DFT results

- HfIrGe in Pnma, no. 62: r²SCAN Ead of F using r²SCAN -1.816 eV
- Ba5In in C2/m, no. 12: r2SCAN+rVV10 V/N 55.1 Å³ per atom
- In2GeSe in I-42d: r2SCAN with spin-orbit coupling E_inv (r2SCAN, negative for inverted bands) 0.17 eV
- CoNi3Ge4 (101) in Pm, no. 6, ISPIN = 1: PBEsol surface energy γ 1.75 J m⁻²
- GeS2 (100) in P2_1/c, no. 14: HSE06, as a correction to r2SCAN+rVV10 ionization energy (HSE06) 7.06 eV, HSE06 electron affinity of the most stable surface 3.69 eV
- Ba2LaPaO6 (210) in Fm-3m, no. 225: r²SCAN valence band maximum below the vacuum level 3.82 eV
- MgCN2 in R-3m, no. 166: r2SCAN+rVV10 V/N 10.7 Å³ per atom
- Rb2TiTe2Se in P-1, no. 2: r2SCAN+rVV10 bulk modulus K 14 GPa